gas-phase dissociative ionization e⁻ + In(NMe2)3 → In(NMe2)2 + NMe2⁺ + 2 e⁻ by PBE0-D3(BJ)//ωB97X-D3(BJ) (remark: not checked against measurements; a ground state's spin is unsure; the ion is taken intact, though it has a lower isomer) -> thermochemical threshold energy at 0 K 10.82 eV
electron-induced dipolar dissociation of gaseous GaHBr2 into Br⁻ and GaHBr⁺ by r2SCAN-D4//ωB97X-D3(BJ) (remark: not checked against measurements) -> thermochemical threshold energy at 0 K 7.91 eV
gas-phase dissociative electron attachment e⁻ + Pt(acac) → Pt⁻ + acac, acac: acetylacetonato by ωB97M-V//ωB97X-D3(BJ) (remark: not checked against measurements) -> thermochemical threshold energy at 0 K 1.06 eV
electron-induced loss of a singly charged chlorine cation from gas-phase ZnCl(NC4H8) leaving neutral Zn(NC4H8) and 2 free electrons, ligand: pyrrolidino by PBE0-D3(BJ)//ωB97X-D3(BJ) (remark: not checked against measurements) -> thermochemical threshold energy at 0 K 17.49 eV
gas-phase dissociative ionization e⁻ + AlH(NMe2)2 → AlH(NMe2) + NMe2⁺ + 2 e⁻ by CCSD(T)//ωB97X-D3(BJ) (remark: not checked against measurements; a ground state's spin is unsure; the ion is taken intact, though it has a lower isomer) -> thermochemical threshold energy at 0 K 12.91 eV
the gas-phase dissociative electron attachment e⁻ + Ru(dmbd)(CO) → Ru(CO)⁻ + dmbd, dmbd: 2,3-dimethylbutadiene by r2SCAN-D4//ωB97X-D3(BJ) (remark: not checked against measurements) -> thermochemical threshold energy at 0 K 1.55 eV
gas-phase ion-pair formation e⁻ + SnH2(vinyl) → SnH(vinyl)⁺ (rearranged) + H⁻ + e⁻ by r2SCAN-D4//ωB97X-D3(BJ) (remark: not checked against measurements) -> thermochemical threshold energy at 0 K 7.85 eV
gas-phase dissociative ionization e⁻ + AlH2(hmds) → AlH(hmds)⁺ (rearranged) + H + 2 e⁻, hmds: bis(trimethylsilyl)amido by ωB97M-V//ωB97X-D3(BJ) (remark: not checked against measurements) -> thermochemical threshold energy at 0 K 9.15 eV